DFT results

Compound & Space group & Method & Result \\
\hline
Zn2SiO5 & Imm2, no. 44 & Boltzmann equation in r2SCAN & ratio of coherence conductivity κc to total lattice thermal conductivity κL at 300 K (BTE with the r2SCAN functional) 3.79 %; κph anisotropy ratio (max/min, 300 K, r2SCAN-BTE) 1.29; 300 K lattice thermal conductivity (LTC) in the lowest-κ direction from r2SCAN Boltzmann transport calculations 5.82 W m⁻¹ K⁻¹; mean relative phonon linewidth at 300 K (BTE, r2SCAN) 2.26 %; average lattice thermal conductivity at 300 K (r2SCAN) 6.83 W m⁻¹ K⁻¹ \\
Al2SnTe & I-42d, no. 122 & Boltzmann equation in r2SCAN+rVV10 & ratio of coherence conductivity κc to total lattice thermal conductivity κL at 300 K (BTE with the r2SCAN functional) 0.85 %; κph anisotropy ratio (max/min, 300 K, r2SCAN-BTE) 1.15; 300 K lattice thermal conductivity (LTC) in the lowest-κ direction from r2SCAN Boltzmann transport calculations 16.73 W m⁻¹ K⁻¹; mean relative phonon linewidth at 300 K (BTE, r2SCAN) 0.70 %; isotropic average of the lattice thermal conductivity tensor at 300 K (Boltzmann transport, r2SCAN meta-GGA) 18.45 W m⁻¹ K⁻¹ \\